Calculated properties

reaction of SiBr4 with CH3C(O)OH to form SiBr3OC(CH3)(O) and HBr in the gas phase by ωB97X-D3(BJ) → entropy of reaction at 298 K and 1 bar -11.0 J/(mol K), change in zero-point energy on reaction -12.3 kJ/mol
amorphous In-Ga oxide (In:Ga = 3:1), O atom (bonded to 3 In; 2.72 Å from the defect) at interstitial H (charge -1; as H on metal; nearest metals In at 1.9 Å, In at 1.9 Å, In at 2.4 Å, In at 3.1 Å and In at 3.2 Å) by HSE06 on r2SCAN geometries (remark: such values missed their lab check; a learned potential made the glass; usually not the lowest form at this charge) → ¹⁷O quadrupole coupling C_Q (eQV_zz/h) 6.44 MHz